Simulation summary

With r²SCAN+rVV10 with HSE06 band edges, we obtain for Cmc2$_{1}$ SrBi$_{2}$Ta$_{2}$O$_{9}$(100) grown on I4/mcm AgAuF$_{4}$(100) a valence band offset of SrBi$_{2}$Ta$_{2}$O$_{9}$ with respect to AgAuF$_{4}$ of -0.41 eV and a conduction band offset of SrBi$_{2}$Ta$_{2}$O$_{9}$ with respect to AgAuF$_{4}$ of 1.03 eV.
Calculations on I$\bar{4}$2d AgAlSe$_{2}$(110) with a Cmcm BaPdS$_{2}$(110) overlayer with r²SCAN+rVV10 yield a work of separation of 0.62 J m⁻², a shortest film–substrate distance of 2.31 angstrom and an interfacial dipole energy of -1.98 eV.
Calculations on I$\bar{4}$2d ZnSnSb$_{2}$(101) grown on Pmn2$_{1}$ Cu$_{3}$AsS$_{4}$(010) with r²SCAN+rVV10 with HSE06 band edges yield a valence band offset of ZnSnSb$_{2}$ with respect to Cu$_{3}$AsS$_{4}$ of 0.75 eV and a conduction band offset of ZnSnSb$_{2}$ with respect to Cu$_{3}$AsS$_{4}$ of 0.15 eV.
With r²SCAN+rVV10, we obtain for P4$_{2}$/mnm IrO$_{2}$(100) with an I4$_{1}$/amd TiO$_{2}$(101) overlayer (remark: carriers leaked into the film; this method missed its lab check) an out-of-plane electronic dielectric constant of the film of 5.95.